Relaxed structures from a DFT study of these cases:
- cleavage on the (10-10) plane of TaN (P-62m); ε-phase structure
- the (10-10) surface of TaN (P-62m); ε-phase structure

They can include metastable forms, forms that only their symmetry keeps from distorting, and reference structures, such as a clean host or a free molecule. Many lattices were held, and may come from another functional. Learned potentials proposed many of the starting structures, and made any amorphous part.

A slab (12 N and 12 Ta atoms), relaxed in r2SCAN with the first 7 atoms held:
24
Lattice="2.9092 0 0 0 5.201 0 0 0 29" pbc="T T F"
Ta 1.455 0 12.256
Ta 0 2.6 13.757
N 0 4.641 13.757
Ta 1.455 0 15.258
N 0 1.58 15.524
N 0 4.181 16.494
Ta 1.455 2.6 16.76
Ta 1.455 0.122 6.42
N 0 1.582 6.548
N 0 4.158 7.418
Ta 1.455 2.615 7.774
Ta 0 5.189 9.233
N 0 2.028 9.267
Ta 1.455 2.602 10.764
N 0 4.185 11.013
N 0 1.581 11.995
Ta 0 0.005 18.256
N 0 2.044 18.261
Ta 1.455 2.612 19.77
N 0 4.192 19.999
N 0 1.62 21.042
Ta 1.455 5.181 21.304
N 0 4.597 22.67
Ta 0 2.689 22.753

A slab (12 N and 12 Ta atoms), relaxed in r2SCAN with the first 8 atoms held:
24
Lattice="2.9092 0 0 0 5.201 0 0 0 29.5" pbc="T T F"
Ta 0 0 12.522
N 0 2.041 12.522
Ta 1.455 2.6 14.023
N 0 4.181 14.289
N 0 1.58 15.258
Ta 1.455 0 15.524
Ta 0 2.6 17.026
N 0 4.641 17.026
N 0 1.34 6.193
Ta 1.455 0.155 6.693
Ta 0 2.57 7.89
N 0 4.587 8.094
Ta 1.455 5.193 9.549
N 0 1.617 9.73
N 0 4.175 10.774
Ta 1.455 2.6 11.003
Ta 1.455 0 18.545
N 0 1.574 18.773
N 0 4.218 19.817
Ta 1.455 2.592 19.999
N 0 1.986 21.453
Ta 0 5.17 21.658
Ta 1.455 2.756 22.855
N 0 3.94 23.355

A slab (12 N and 12 Ta atoms), relaxed in r2SCAN with the first 6 atoms held:
24
Lattice="2.9092 0 0 0 5.201 0 0 0 30.8" pbc="T T F"
Ta 1.455 2.6 14.023
N 0 4.181 14.289
N 0 1.58 15.258
Ta 1.455 0 15.524
Ta 0 2.6 17.026
N 0 4.641 17.026
N 0 2.099 6.352
Ta 0 2.824 8.026
N 0 4.776 8.139
Ta 1.455 0.005 9.475
N 0 1.617 9.775
N 0 4.18 10.776
Ta 1.455 2.609 11.015
Ta 0 0 12.517
N 0 2.038 12.531
Ta 1.455 5.197 18.535
N 0 1.578 18.782
N 0 4.191 19.791
Ta 1.455 2.602 20.016
N 0 2.02 21.482
Ta 0 5.181 21.623
Ta 1.455 2.541 22.975
N 0 4.035 23.449
Ta 1.455 0.118 24.285

A slab (12 N and 12 Ta atoms), relaxed in r2SCAN with the first 7 atoms held:
24
Lattice="2.9092 0 0 0 5.201 0 0 0 29" pbc="T T F"
Ta 1.455 0 12.256
Ta 0 2.6 13.757
N 0 4.641 13.757
Ta 1.455 0 15.258
N 0 1.58 15.524
N 0 4.181 16.494
Ta 1.455 2.6 16.76
Ta 1.455 0.118 6.422
N 0 1.578 6.548
N 0 4.153 7.416
Ta 1.455 2.61 7.774
Ta 0 5.186 9.231
N 0 2.026 9.267
Ta 1.455 2.602 10.762
N 0 4.185 11.013
N 0 1.582 11.994
Ta 0 0.018 18.253
N 0 2.052 18.261
Ta 1.455 2.631 19.764
N 0 4.219 19.986
N 0 1.671 21.247
Ta 1.455 5.132 21.299
Ta 1.455 2.683 22.616
N 0 4.148 22.593

A slab (12 N and 12 Ta atoms), relaxed in r2SCAN with the first 6 atoms held:
24
Lattice="2.9092 0 0 0 5.201 0 0 0 30.8" pbc="T T F"
Ta 1.455 2.6 14.023
N 0.001 4.181 14.289
N 0.001 1.58 15.258
Ta 1.455 0 15.524
Ta 0.001 2.6 17.026
N 0.001 4.641 17.026
N 1.455 2.191 6.783
Ta 0.001 2.677 7.845
N 0.001 4.616 8.168
Ta 1.455 5.197 9.469
N 0.001 1.658 9.707
N 0.001 4.21 10.785
Ta 1.455 2.636 11.027
Ta 0.001 0.012 12.524
N 0.001 2.046 12.522
Ta 1.455 5.197 18.534
N 0.001 1.578 18.781
N 0.001 4.19 19.79
Ta 1.455 2.602 20.015
N 0.001 2.021 21.48
Ta 0.001 5.182 21.621
Ta 1.455 2.543 22.973
N 0.001 4.035 23.45
Ta 1.455 0.119 24.281

A slab (12 N and 12 Ta atoms, net moment 1.8 μB), relaxed in r2SCAN with the first 7 atoms held:
24
Lattice="2.9092 0 0 0 5.201 0 0 0 29" pbc="T T F"
Ta 1.455 0 12.256
Ta 0 2.6 13.757
N 0 4.641 13.757
Ta 1.455 0 15.258
N 0 1.58 15.524
N 0 4.181 16.494
Ta 1.455 2.6 16.76
Ta 1.455 0.125 6.416
N 0 1.599 6.536
N 0 4.167 7.438
Ta 1.455 2.616 7.773
Ta 0 5.192 9.237
N 0 2.034 9.269
Ta 1.455 2.604 10.76
N 0 4.185 11.017
N 0 1.582 11.994
Ta 0 0.014 18.254
N 0 2.05 18.26
Ta 1.455 2.623 19.763
N 0 4.215 19.986
N 0 1.671 21.23
Ta 1.455 5.13 21.296
Ta 1.455 2.675 22.617
N 0 4.157 22.599

A slab (12 N and 12 Ta atoms, net moment 1.3 μB), relaxed in r2SCAN with the first 7 atoms held:
24
Lattice="2.9092 0 0 0 5.201 0 0 0 29" pbc="T T F"
Ta 1.455 0 12.256
Ta 0 2.6 13.757
N 0 4.641 13.757
Ta 1.455 0 15.258
N 0 1.58 15.524
N 0 4.181 16.494
Ta 1.455 2.6 16.76
Ta 1.455 0.122 6.418
N 0 1.589 6.54
N 0 4.161 7.432
Ta 1.455 2.613 7.774
Ta 0 5.19 9.235
N 0 2.032 9.268
Ta 1.455 2.603 10.762
N 0 4.184 11.016
N 0 1.581 11.994
Ta 0 0.012 18.253
N 0 2.048 18.262
Ta 1.455 2.621 19.771
N 0 4.201 19.994
N 0 1.629 21.047
Ta 1.455 5.182 21.302
N 0 4.623 22.666
Ta 0 2.712 22.763

A slab (24 N and 24 Ta atoms, net moment 2.5 μB), relaxed in r2SCAN with the first 14 atoms held:
48
Lattice="2.9092 0 0 0 10.402 0 0 0 29" pbc="T T F"
Ta 1.455 0 12.256
Ta 1.455 5.201 12.256
Ta 0 2.6 13.757
N 0 4.641 13.757
Ta 0 7.801 13.757
N 0 9.842 13.757
Ta 1.455 0 15.258
Ta 1.455 5.201 15.258
N 0 1.58 15.524
N 0 6.781 15.524
N 0 4.181 16.494
N 0 9.381 16.494
Ta 1.455 2.6 16.76
Ta 1.455 7.801 16.76
Ta 1.455 0.122 6.418
Ta 1.455 5.323 6.418
N 0 1.589 6.54
N 0 6.79 6.54
N 0 4.161 7.431
N 0 9.362 7.431
Ta 1.455 2.613 7.773
Ta 1.455 7.814 7.773
Ta 0 5.19 9.235
Ta 0 10.391 9.235
N 0 2.032 9.268
N 0 7.233 9.268
Ta 1.455 2.603 10.762
Ta 1.455 7.804 10.762
N 0 4.185 11.016
N 0 9.386 11.016
N 0 1.581 11.994
N 0 6.782 11.994
Ta 0 0.012 18.253
N 0 2.049 18.262
Ta 0 5.213 18.253
N 0 7.25 18.262
Ta 1.455 2.622 19.771
Ta 1.455 7.823 19.771
N 0 4.201 19.994
N 0 9.402 19.994
N 0 1.629 21.047
N 0 6.83 21.047
Ta 1.455 5.183 21.302
Ta 1.455 10.384 21.302
N 0 4.624 22.665
N 0 9.825 22.665
Ta 0 2.713 22.761
Ta 0 7.914 22.761

A slab (24 N and 24 Ta atoms), relaxed in r2SCAN with the first 12 atoms held:
48
Lattice="2.9092 0 0 0 10.402 0 0 0 30.8" pbc="T T F"
Ta 1.455 2.6 14.023
Ta 1.455 7.801 14.023
N 0 4.181 14.289
N 0 9.381 14.289
N 0 1.58 15.258
N 0 6.781 15.258
Ta 1.455 0 15.524
Ta 1.455 5.201 15.524
Ta 0 2.6 17.026
N 0 4.641 17.026
Ta 0 7.801 17.026
N 0 9.842 17.026
N 1.455 8.268 7.138
Ta 0 9.816 7.161
N 1.455 1.01 7.405
Ta 0 6.825 7.566
Ta 0 2.595 8.045
N 0 4.663 8.02
Ta 1.455 5.135 9.531
Ta 1.455 0.122 9.569
N 0 6.806 9.626
N 0 1.685 9.833
N 0 9.372 10.693
N 0 4.186 10.813
Ta 1.455 7.815 10.986
Ta 1.455 2.641 11.079
N 0 2.023 12.549
Ta 0 5.223 12.537
N 0 7.261 12.486
Ta 0 10.38 12.5
Ta 1.455 5.213 18.538
Ta 1.455 10.392 18.544
N 0 1.572 18.773
N 0 6.785 18.782
N 0 4.213 19.796
N 0 9.385 19.793
Ta 1.455 2.602 20.002
Ta 1.455 7.784 20.037
N 0 2.025 21.447
N 0 7.188 21.507
Ta 0 5.155 21.624
Ta 0 10.393 21.605
Ta 1.455 2.678 22.869
Ta 1.455 7.907 23.014
N 0 9.308 23.238
N 0 3.947 23.668
N 0 6.727 24.185
Ta 1.455 5.271 24.333

A slab (24 N and 24 Ta atoms, net moment 2.5 μB), relaxed in r2SCAN with the first 14 atoms held:
48
Lattice="5.8183 0 0 2.9092 5.201 0 0 0 29" pbc="T T F"
Ta 1.455 0 12.256
Ta 4.364 0 12.256
Ta 2.909 2.6 13.757
Ta 5.818 2.6 13.757
N 2.909 4.641 13.757
N 5.818 4.641 13.757
Ta 1.455 0 15.258
Ta 4.364 0 15.258
N 2.909 1.58 15.524
N 5.818 1.58 15.524
N 2.909 4.181 16.494
N 5.818 4.181 16.494
Ta 1.455 2.6 16.76
Ta 4.364 2.6 16.76
Ta 1.455 0.122 6.418
Ta 4.364 0.122 6.418
N 2.909 1.589 6.54
N 5.818 1.589 6.54
N 2.909 4.161 7.431
N 5.818 4.161 7.431
Ta 4.364 2.613 7.773
Ta 7.273 2.613 7.773
Ta 2.909 5.19 9.235
Ta 5.818 5.19 9.235
N 2.909 2.032 9.268
N 5.818 2.032 9.268
Ta 4.364 2.603 10.762
Ta 7.273 2.603 10.762
N 2.909 4.185 11.016
N 5.818 4.185 11.016
N 2.909 1.581 11.994
N 5.818 1.581 11.994
Ta 2.909 0.012 18.253
Ta 5.818 0.012 18.253
N 2.909 2.049 18.262
N 5.818 2.049 18.262
Ta 4.364 2.622 19.771
Ta 7.273 2.622 19.771
N 2.909 4.201 19.994
N 5.818 4.201 19.994
N 2.909 1.629 21.047
N 5.818 1.629 21.047
Ta 4.364 5.183 21.302
Ta 7.273 5.183 21.302
N 2.909 4.624 22.665
N 5.818 4.624 22.665
Ta 2.909 2.713 22.761
Ta 5.818 2.713 22.761

A slab (24 N and 24 Ta atoms), relaxed in r2SCAN with the first 14 atoms held:
48
Lattice="5.8183 0 0 2.9092 5.201 0 0 0 29" pbc="T T F"
Ta 1.455 0 12.256
Ta 4.364 0 12.256
Ta 2.909 2.6 13.757
Ta 5.818 2.6 13.757
N 2.909 4.641 13.757
N 5.818 4.641 13.757
Ta 1.455 0 15.258
Ta 4.364 0 15.258
N 2.909 1.58 15.524
N 5.818 1.58 15.524
N 2.909 4.181 16.494
N 5.818 4.181 16.494
Ta 1.455 2.6 16.76
Ta 4.364 2.6 16.76
N 2.91 0.27 5.101
Ta 1.494 0.102 6.367
Ta 4.326 0.101 6.368
N 5.819 1.575 6.585
N 2.91 3.983 7.272
N 5.819 4.14 7.467
Ta 4.4 2.552 7.81
Ta 7.237 2.552 7.81
Ta 2.909 5.15 9.195
Ta 5.818 5.196 9.204
N 2.91 2.038 9.272
N 5.819 2.005 9.313
Ta 1.458 2.604 10.777
Ta 4.36 2.604 10.777
N 2.909 4.195 11
N 5.818 4.187 11.011
N 2.909 1.581 11.999
N 5.818 1.579 12.007
Ta 0.003 0.005 18.252
Ta 2.907 0.009 18.259
N 5.818 2.045 18.259
N 2.909 2.052 18.262
Ta 4.374 2.629 19.773
Ta 7.264 2.629 19.769
N 2.908 4.186 20.018
N 5.814 4.196 20.005
N 2.883 1.645 21.011
N 5.849 1.664 21.064
Ta 1.436 0.007 21.188
Ta 4.397 0.046 21.173
Ta 5.853 2.905 22.75
N 5.835 4.959 22.738
Ta 2.965 1.819 22.993
N 1.381 2.329 23.919

A slab (24 N and 24 Ta atoms), relaxed in r2SCAN with the first 12 atoms held:
48
Lattice="2.9092 0 0 0 10.402 0 0 0 32.3" pbc="T T F"
Ta 0.001 2.6 15.258
N 0.001 4.641 15.258
Ta 0.001 7.801 15.258
N 0.001 9.842 15.258
Ta 1.455 0 16.76
Ta 1.455 5.201 16.76
N 0.001 1.58 17.026
N 0.001 6.781 17.026
N 0.001 4.181 17.995
N 0.001 9.381 17.995
Ta 1.455 2.6 18.261
Ta 1.455 7.801 18.261
Ta 1.455 7.81 6.293
N 0.001 9.311 6.487
N 0.001 6.336 6.558
Ta 1.455 10.141 7.82
Ta 1.455 5.462 7.854
N 0.001 4.066 8.724
N 0.001 9.243 9.091
Ta 1.455 2.561 9.22
Ta 1.455 7.727 9.409
Ta 0.001 5.156 10.611
Ta 0.001 0.017 10.738
N 0.001 2.069 10.718
N 0.001 7.181 10.873
Ta 1.455 2.614 12.213
Ta 1.455 7.791 12.326
N 0.001 4.197 12.461
N 0.001 9.39 12.53
N 0.001 1.598 13.476
N 0.001 6.76 13.53
Ta 1.455 5.179 13.74
Ta 1.455 0.018 13.75
N 0.001 1.965 19.713
Ta 0.001 5.23 19.752
N 0.001 7.272 19.787
Ta 0.001 10.324 19.844
Ta 1.455 2.628 21.114
Ta 1.455 7.756 21.339
N 0.001 4.167 21.486
N 0.001 9.335 21.718
N 0.001 1.715 22.402
N 0.001 6.683 22.534
Ta 1.455 5.12 22.709
Ta 1.455 0.159 22.758
Ta 0.001 2.367 24.288
N 1.455 3.923 24.255
N 1.455 1.112 24.712
